Task: estimate the rev-vdW-DF2 result for the overall reaction MoCl4(g) + 4 SiH2I2(g) = MoSi2(s) + 2 SiCl2(g) + 8 HI(g) (remark: this method missed its lab check, putting depositions too far uphill).
Answer: electronic energy change of the reaction, ΔE 3.60 eV, thermodynamic driving force as ΔG of reaction at 200 °C, each gas at 1 bar 0.29 eV, thermodynamic driving force as ΔG of reaction at 300 °C, each gas at 1 bar -0.31 eV and thermodynamic driving force as ΔG of reaction at 400 °C, each gas at 1 bar -0.92 eV

Task: estimate the optB88-vdW//rev-vdW-DF2 result for the reaction Ti(CH3)2Cp2(g) + 2 SiH4(g) → TiSi2(s) + 4 C2H2(g) + 4 CH4(g) (remark: this method missed its lab check, putting depositions too far uphill).
Answer: electronic energy change of the reaction, ΔE 4.75 eV, thermodynamic driving force as ΔG of reaction at 200 °C, each gas at 1 bar 1.19 eV, thermodynamic driving force as ΔG of reaction at 300 °C, each gas at 1 bar 0.43 eV and thermodynamic driving force as ΔG of reaction at 400 °C, each gas at 1 bar -0.33 eV

Q: What does optB88-vdW//rev-vdW-DF2 give for the reaction 1/3 Al(CH3)3(g) + 1/3 [CuCl]3(g) → Cu(s) + 1/3 AlCl3(g) + CH3(g) (remark: this method missed its lab check, putting depositions too far uphill)?
A: The electronic energy change of the reaction, ΔE is 0.54 eV, the thermodynamic driving force as ΔG of reaction at 200 °C, each gas at 1 bar is 0.09 eV, the thermodynamic driving force as ΔG of reaction at 300 °C, each gas at 1 bar is 0.01 eV and the thermodynamic driving force as ΔG of reaction at 400 °C, each gas at 1 bar is -0.07 eV.

Q: What does RPBE//rev-vdW-DF2 give for the reaction Zr(CH3)2Cp2(g) + 2 SiH3CH3(g) → ZrSi2(s) + CpH(g) + 9/2 C2H4(g) + 2 H2(g) (remark: this method missed its lab check, putting depositions too far uphill)?
A: The electronic energy change of the reaction, ΔE is 2.27 eV, the thermodynamic driving force as ΔG of reaction at 200 °C, each gas at 1 bar is -0.70 eV, the thermodynamic driving force as ΔG of reaction at 300 °C, each gas at 1 bar is -1.30 eV and the thermodynamic driving force as ΔG of reaction at 400 °C, each gas at 1 bar is -1.89 eV.